When electrons as charge carriers in chalcopyrite ZnGeN2 is calculated with HSE06 + spin-orbit coupling, the maximum S²σ/τ at room temperature is 1.9 ×10¹⁰ W/(m K² s), the maximum S²σ/τ at 600 K is 5.2 ×10¹⁰ W/(m K² s) and the maximum S²σ/τ at 900 K is 9.3 ×10¹⁰ W/(m K² s).